Calculated properties

With HSE06, we obtain for Co₂Pd₂Ni₃ [Imm2] a computed band gap of 0.0 eV.
With rSCAN, we obtain for Zr₅Te₄ [I4/m] (-0.8% biaxial strain in the (001) plane) a computed band gap of 0.0 eV.